compound	space group	functional	result
EuTa2O6	#123	r²SCAN	volume dependence of the magnetic moment, ∂ln m/∂ln V 0.03; bulk modulus under hydrostatic loading 219 GPa
CdMn2SnO6	#146	r2SCAN+U	NN Mn–O separation 1.92 angstrom; NN Sn–O separation 2.05 angstrom; NN Cd–O separation 2.21 angstrom
CoSb(PO4)2	P-1	HSE06	calculated smallest valence-to-conduction band separation at the same k-point 3.08 eV; calculated band-gap energy (incl. SOC) 3.03 eV
Tl3U2NpS6	#12	r2SCAN+rVV10	energy offset ΔE to the next same-spin valence band 0.05 eV
Zr2Cr3Fe	C2/m	r²SCAN	NN Cr–Fe separation 2.54 angstrom; Cr–Cr nearest-neighbor distance 2.56 angstrom; NN Zr–Cr separation 2.89 angstrom
NaMg2TiF8	#65	HSE06	magnitude of the largest Ti magnetic moment within atomic spheres 0.72 μ_B
VRu2Zn	#225	r²SCAN	electronic density of states at the Fermi level N(E_F) 0.84 per eV per atom
Ti3Ru2	P4/mmm	r²SCAN	average partial charge on titanium by Bader partitioning 1.02 e; average partial charge on ruthenium by Bader partitioning -1.54 e
KCeSe2	R-3m	r2SCAN+rVV10	average partial charge on potassium by Bader partitioning 0.80 e; average partial charge on cerium by Bader partitioning 1.82 e; average partial charge on selenium by Bader partitioning -1.31 e
Li9Ge4	#63	r²SCAN	average Bader volume per Li atom 3.8 Å3; average Bader volume per Ge atom 41.8 Å3
La2ScSb2	#127	r2SCAN+rVV10	La atomic magnetic moment μ(La) 0.08 μ_B; Sc atomic magnetic moment μ(Sc) 0.26 μ_B
Cs2AgPu3O12	#166	r2SCAN shifted to the HSE06 gap	refractive index perpendicular to the c axis at 589 nm 2.73; c-axis refractive index at 589 nm 2.50
MgPd5	#65	r²SCAN	color coordinate L* 84; CIELAB a* (+ red, − green) 0.00; CIE b* 3; C* 3
TlAgPbF6	P42nm	r2SCAN shifted to the HSE06 gap	refractive index perpendicular to the c axis at 589 nm 1.78; c-axis refractive index at 589 nm 1.80
ScIrPdGa	#119	r²SCAN	average volume per atom 15 Å³/atom
CeTiSbO6	P312	r2SCAN+U	E_hull 0.0 meV/atom; density ρ 5.56 g/cm³